| Compound | Space group | Case | Theory | Remark | Result |
|---|---|---|---|---|---|
| HgZn2S3 | Pmm2 | neutral Zn vacancy (site 1 of 3), 48-atom cell, from the pure elements | DFT-HSE06 | doubtful: it includes the strain energy of another functional's geometry | E$_f$ 4.93 eV |
| tetragonal CuRh$_9$Mn$_2$ | P4/mmm, no. 123 | neutral $\mathrm{V_{Rh}}$ center (site 1 of 4), supercell size: 48 atoms | DFT-r2SCAN | - | average nearest-neighbor outward relaxation at the defect site -0.036 angstrom; greatest distance moved by any host atom 0.042 angstrom |
| monoclinic Sc$_2$Te | C2/m, no. 12 | (100) facet, film thickness 22.5 Å | DFT-HSE06 | - | computed E$_g$ 0.00 eV |
| monoclinic Ni$_3$Ca$_2$O$_8$ | C2/m, no. 12 | - | BEEF-vdW | doubtful: it includes the strain energy of another functional's geometry | ΔH$_f$ -1.46 eV atom⁻¹ |